DFT results

Q: What does HISS give for Ba2LaRuO6 (R-3) (biaxially strained by +1.5% in the (0001) plane) (remark: not the ground state)?
A: The net magnetic moment μ is 0.30 μ_B/atom.

Task: estimate the HSE06 result for HfZrAu2 (P4mm).
Answer: heat of formation -0.57 eV/atom

Task: estimate the M11 result for SnSi3 (P-3m1) (remark: doubtful).
Answer: calculated band gap Eg 4.13 eV

Task: estimate the r2SCAN result for CsRbZnS (F-43m).
Answer: ρ_calc 3.776 g/cc, mean distance to the closest neighbouring atom 3.560 Å, unit-cell parameter a 8.220 Å and average of the 8 shortest interatomic distances from the S site 3.560 Å

Task: estimate the PBEsol result for Mg2CdZnS4 (P-4m2).
Answer: electron band mass 0.20 m_e

Q: What does PET-OMat-S (machine-learned potential) give for Ti3Cu4 (I4/mmm) (biaxially strained by +1% in the (001) plane)?
A: The energy relative to the unstrained structure is 1.825 meV per atom and the avg. in-plane stress (+ = tension) is 2.046 GPa.

Q: What does LDA give for SnGe6C (P3m1) (+2.25% uniaxial strain parallel to [0001])?
A: The calculated band gap Eg is 0.00 eV.

Q: What does HSE06 give for RbNaZn2P2 (P-3m1)?
A: The calculated band gap Eg is 1.66 eV.

Task: estimate the DD-RSH-CAM result for 2H-SiC (P6_3mc).
Answer: calculated band gap Eg 3.50 eV
When SiC (P63mc) is measured, the band gap is 3.3 eV (2H, 298 K, indirect, approximate).

Task: estimate the SCAN result for WMnNiAl (F-43m).
Answer: DOS near EF (about ±0.2 eV) 0.995 states/eV per atom and mean Fermi velocity ⟨vF⟩ 2.788 10⁵ m/s

Q: What does WC give for ScPd (Pm-3m)?
A: The DOS near EF (about ±0.4 eV) is 0.717 states/eV per atom.

Q: What does PBEsol give for HgCd3O4 (Pmmm)?
A: The heat of formation is -0.85 eV/atom.

Task: estimate the PBEsol result for CrCuTe4 (P2/m) (remark: without LO-TO splitting).
Answer: highest optical phonon frequency at Γ 249 cm⁻¹

Task: estimate the HISS result for LuCuCd (P63/mmc).
Answer: lowest zone-center optical phonon frequency (negative if imaginary) 73.87 cm⁻¹

Q: What does PBEsol give for AuRhO2 (P63/mmc)?
A: The calculated band gap Eg is 0.34 eV.

Q: What does PBEsol give for Na2LaScSeS3 (Pm) (biaxially strained by -1% in the (010) plane)?
A: The lowest zone-center optical phonon frequency (negative if imaginary) is 67.32 cm⁻¹, the mean high-frequency relative permittivity is 6.120 and the static refractive index n(0) averaged over directions is 2.474.